Calculated properties

When As_N-As_N in GaN (charge +1, spin 1/2, about Cs symmetry, nucleus: Ga with 2 N at 1.87 Å and 2 As at 2.29 Å, 2.29 Å from the atom with the most spin) is calculated with PBEsol on HSE06 geometries, the ⁶⁹Ga quadrupole coupling constant is -37.7 MHz and the net spin within the atom's Voronoi cell is 0.056 electrons.